ordered CaNbSn0.5Ge0.5 (Cmcm), ε_[010] = -0.5%, uniaxial / r²SCAN+SOC / calculated bandgap 0.00 eV
Na2CO3 (P63/mmc), -1.5% biaxial strain in the (0001) plane / DFT (r2SCAN) / calculated bandgap 3.93 eV
W2VSnS8 (Imm2), (010) in-plane biaxial strain of -0.75% / HSE06+D3(BJ) / calculated bandgap 0.00 eV
TiPtSn (P63/mmc) / LAK / calculated bandgap 0.00 eV
K2HfHF5 (Amm2), P = 16 GPa / optB88-vdW / calculated bandgap 5.50 eV
Y2CuAgO4 (P-6m2) / evGW0@r²SCAN / calculated bandgap 3.56 eV
HfTi2B4 (Immm) / BLYP / calculated bandgap 0.00 eV
C6H11Cl3O2 (P21/c), at 4 GPa / HSE06+D3 / calculated bandgap 7.10 eV
MoNi5Al4 (P4/mmm) / MVS / calculated bandgap 0.00 eV
ordered In0.5Al0.5As0.75Sb0.25 (R3m) / hybrid DFT (HSE06) / calculated bandgap 0.22 eV
Rh3Ni3Ag2Al8 (P4/mmm), lattice fixed to that of Rh3Ni3Cu2Al8 / HSEsol / calculated bandgap 0.00 eV
Nb2Si3C5 (I-4m2), -3.6% biaxial strain in the (001) plane / DFT (r2SCAN) / calculated bandgap 0.00 eV
V2GaC MAX phase, (0001) in-plane biaxial strain of -1% / HSE12 / calculated bandgap 0.00 eV
HfTi5C4 (P3m1) / hybrid DFT (HSE06) / calculated bandgap 0.00 eV
Y3PS2 (C2/c) / vdW-DF2 / calculated bandgap 0.00 eV
SbTeSe3 (P21/m), P = 1.5 GPa / hybrid DFT (HSE06) / calculated bandgap 0.00 eV